Computed values

- ZrTiO4(100) surface in P-421m, 4.8 Å film: rigid-ion Morse (force field) surface energy 2.1 J/m2
- hexagonal close-packed Ru(10-10) surface, 7.1 Å film: EAM (force field) surface energy 2.9 J/m2
- MgCaSi(010) surface in Pnma, 8.8 Å film: DFT-PBEsol surface energy 1.1 J/m2
- Mg2SnO4 in Pbam, (010) surface, 14.7 Å film: DFT-PBE (remark: doubtful: it includes the strain energy of another functional's geometry) surface energy 1.2 J/m2
- TiZrSi4(001) surface in P2/c, 4.3 Å film: DFT-r2SCAN surface energy 1.8 J/m2
- MgTe(10-10) surface in P6422, 10.3 Å film: DFT-PBE surface energy 0.3 J/m2
- AlW2N(10-10) surface in P63/mmc, 9.8 Å film: DFT-r2SCAN (remark: doubtful: it includes the strain energy of another functional's geometry) surface energy 2.5 J/m2
- WMoGe2Si2 in Cm, (010) surface, 9.8 Å film: DFT-PBE surface energy 2.2 J/m2
- NbO2(110) surface in I41/a, 10.3 Å film: DFT-PBE surface energy 0.8 J/m2
- Ti4CN3(010) surface in C2/m, 4.5 Å film: DFT-PBEsol surface energy 3.4 J/m2
- tetragonal ZrO2(100) surface, 9.0 Å film: r2SCAN+rVV10 (remark: doubtful: it includes the strain energy of another functional's geometry) surface energy 1.9 J/m2; vs lab value: ZrO2 (tetragonal, P42/nmc): mean surface energy = 0.9 J/m² (powder, nanostructure, surface enthalpy, nanocrystalline, area from XRD crystallite size, oxide melt solution calorimetry)
- HgMnSeTe(11-20) surface in P3m1, 4.4 Å film: DFT-PBEsol (remark: not the ground state) surface energy 0.2 J/m2